Computed values

Compound	Case	Method	Remark	Result
α-cristobalite SiO2(101) surface with 2.4 trimethylsiloxy and 2.4 OH groups per nm²	band of the antisymmetric C-H stretch of CH3 bonded to Si (5 modes per cell) at the reacting site after the step O-H* + HfCl4 → O-HfCl3* + HCl, lateral cell size 1.6 nm²	r²SCAN+rVV10	one of several forms of this termination; the product may have lower forms	mean bond length ⟨r⟩ of the stretching bonds 1.093 angstrom; longitudinal Cartesian force constant between the bonded atoms 30.4 eV/Å²
β-Si3N4(10-10) with 4.5 NH2/nm² and 4.5 NH/nm²	band of the symmetric N-H stretch of NH2 bonded to Si (one mode per cell) at the reacting site after the step N-H* + Hf(NMe2)4 → N-Hf(NMe2)3* + HNMe2, lateral cell size 1.3 nm²	r²SCAN+rVV10	the product may have lower forms	mean bond length ⟨r⟩ of the stretching bonds 1.010 angstrom; longitudinal Cartesian force constant between the bonded atoms 42.2 eV/Å²
bare (111)-oriented Ir	band of the antisymmetric N-C stretch of CH3 bonded to N (mixed with the rock of CH3 bonded to N; the lower in wavenumber of 2 such; one mode per cell) at the reacting site after the step SiMe3* → SiMe2* + Me* (earlier: SiMe3(NMe2) dissociates at its bond to NMe2), lateral cell size 1.0 nm²	rev-vdW-DF2	the product may have lower forms	mean bond length ⟨r⟩ of the stretching bonds 1.474 angstrom
hydroxylated α-Al2O3(1-102) slab bearing 4.1 terminal and 4.1 bridged OH per square nanometer of surface	band of the antisymmetric C-H stretch of CH3 bonded to Si (6 modes per cell) at the reacting site after the step O-H* + SiMe3(NMe2) → O-SiMe3* + HNMe2, lateral cell size 1.2 nm²	r²SCAN+rVV10	the product may have lower forms	mean bond length ⟨r⟩ of the stretching bonds 1.096 angstrom; longitudinal Cartesian force constant between the bonded atoms 29.7 eV/Å²
bare GaN(10-10)	band of the Hf-N stretch of N bonded to two C and Hf (mixed with the rock of CH3 bonded to N; one mode per cell) at the reacting site after the step Hf(NMe2)4 → Hf(NMe2)3* + NMe2*, 1.0 nm² cell	PBEsol	the product may have lower forms	mean bond length ⟨r⟩ of the stretching bonds 2.070 angstrom
clean Si(111) surface in its 2×2 reconstruction with adatoms	band of the symmetric Si-Cl stretch of Cl bonded to Si (mixed with the Si-Si stretch of SiH bonded to two Cl and Si; one mode per cell) at the reacting site after the step SiH2Cl2(g) → SiHCl2* + H* (at an adatom and the nearest rest atom (bare Si and bare Si)), lateral cell size 1.5 nm²	r²SCAN+rVV10	the product may have lower forms	mean bond length ⟨r⟩ of the stretching bonds 2.055 angstrom; longitudinal Cartesian force constant between the bonded atoms 14.6 eV/Å²; contribution of the assigned motion to the band 60 %
hydroxylated m-HfO2(-111) (2.3 terminal OH and 2.3 μ-OH per nm²)	band of the C-C stretch of CH3 bonded to C (mixed with the rock of CH3 bonded to C; bend of CH bonded to two C and Ru; the lower in wavenumber of 2 such; one mode per cell) at the reacting site after the step O-H* + Ru(EtCp)(dmpd) → O-Ru(EtCp)* + Hdmpd (dmpd = 2,4-dimethylpentadienyl), lateral cell size 1.3 nm²	PBEsol	the product may have lower forms	mean bond length ⟨r⟩ of the stretching bonds 1.519 angstrom
bare (0001)-oriented Ru	band of the symmetric C-H stretch of CH2 bonded to C and three Ru (one mode per cell) at the reacting site before the step ZnEt* → Zn* + Et* (earlier: ZnEt2 dissociates at its bond to Et), lateral cell size 1.0 nm²	r²SCAN+rVV10	-	mean bond length ⟨r⟩ of the stretching bonds 1.155 angstrom; longitudinal Cartesian force constant between the bonded atoms 16.9 eV/Å²
amorphous InGaZnO4 with 6.9 OH/nm²	band of the symmetric C-H stretch of CH3 bonded to C (2 modes per cell) at the reacting site after the step O-AlMe(OiPr)* + H2O → O-Al(OH)(OiPr)* + CH4 (earlier: AlMe2(OiPr) monomer binds at O-H and loses Me as CH4), lateral cell size 1.2 nm²	PBEsol	one small patch, and a learned potential made the glass; the product may have lower forms	mean bond length ⟨r⟩ of the stretching bonds 1.104 angstrom
bare (110)-oriented Mo	band of the Ti-Cl stretch of Cl bonded to Mo and Ti (one mode per cell) at the reacting site after the step TiCl2* → TiCl* + Cl* (earlier: TiCl4 dissociates at its bond to Cl, then the fragment gives Cl to the face), lateral cell size 1.1 nm²	rev-vdW-DF2	the product may have lower forms	mean bond length ⟨r⟩ of the stretching bonds 2.336 angstrom
hydroxylated hexagonal La2O3(0001), with 10.0 OH per nm²	band of the symmetric C-H stretch of CH3 bonded to Si (3 modes per cell) at the reacting site after the step O-H* + SiMe3(NMe2) → O-SiMe3* + HNMe2, 1.2 nm² cell	r²SCAN+rVV10	one of several forms of this termination; the product may have lower forms	mean bond length ⟨r⟩ of the stretching bonds 1.096 angstrom; longitudinal Cartesian force constant between the bonded atoms 29.6 eV/Å²
p(2×2) asymmetric-dimer phase of bare Ge(100)	band of the C-H stretch of CH2 bonded to C and N (the lower in wavenumber of 2 such; one mode per cell) at the reacting site after the step Hf(NEtMe)4 → Hf(NEtMe)3* + NEtMe*, lateral cell size 1.3 nm²	rev-vdW-DF2	the product may have lower forms	mean bond length ⟨r⟩ of the stretching bonds 1.114 angstrom